Computed values

With BEEF-vdW, we obtain for Ti2Fe2Co7Au [Pm, monoclinic] (well-separated dopants) (remark: doubtful) an electronic density of states near the Fermi level (within about 0.4 eV) of 1.200 states/eV per atom, a spin polarization near the Fermi level of -63.14 %, a total spin magnetic moment of the cell of 27.61 μ_B and a highest spin magnetic moment among all atomic sites of 2.842 μ_B. Calculations on the (101) surface of MgGa2Te4 [I-42m] (21.4 Å film) with HSE06 yield a calculated E_g (direct) of 1.629 eV.